We ran HSE06 hybrid DFT on a (010) slab of zirconium tantalum germanide (Zr2Ta3Ge4) [P21/c, no. 14] (t_film = 6.9 Å) and found that its calculated band gap Eg is 0.00 eV.
When a (001) slab of lanthanum iron silicide (LaFeSi2) [Cmcm, no. 63] (t_film = 4.0 Å) is calculated with HSE06 hybrid DFT, the calculated band gap Eg is 0.00 eV.
We ran HSE06 hybrid DFT on a (10-10) slab of Mn-Sn compound MnSn [P6/mmm, no. 191] (t_film = 7.7 Å) and found that its calculated band gap Eg is 0.00 eV.
When the Y-Sc-Ga compound YScGa [Pnma, no. 62] is calculated with DFT (PBEsol), the calculated band gap Eg is 0.00 eV.
We ran HSE06 hybrid DFT on the (110) surface of KAg3Te2 [C2/m] (8.6 Å film) and found that its calculated band gap Eg is 1.60 eV.
When a two-dimensional crystal of indium zirconium selenide (In2ZrSe3) [P21/m, no. 11] (2 monolayers) is calculated with HSE06 hybrid DFT, the calculated band gap Eg is 0.35 eV.
When the (001) surface of Nb2VAu2 [I4/mmm] (7.6 Å film) is calculated with HSE06 hybrid DFT, the calculated band gap Eg is 0.00 eV.
We ran HISS on a (10-10) slab of Ni-Ag-Cu compound NiAgCu4 [P-3m1, no. 164] (t_film = 9.0 Å) and found that its calculated band gap Eg is 0.00 eV.